Calculated properties

Crystal; Symmetry; Functional; Result
triclinic C32H36Br2N4; P-1, no. 2; r²SCAN+rVV10; formation energy -0.06 eV/atom
rhombohedral CuNa3Se2; R-3c, no. 167; r²SCAN+rVV10; formation energy -0.96 eV/atom
tetragonal Al2MgPd2; P4/mbm, no. 127; r2SCAN; "colour CIELAB (L*) 81; colour CIELAB (a*) -3; colour CIELAB (b*) 0.00; colour CIELAB (C*) 3"
monoclinic CoRhSb2Ti2; Pm, no. 6; r2SCAN; "mean Bader basin volume (Ti) 10.9 Å³; mean Bader basin volume (Co) 15.8 Å³; mean Bader basin volume (Rh) 21.1 Å³; mean Bader basin volume (Sb) 24.2 Å³"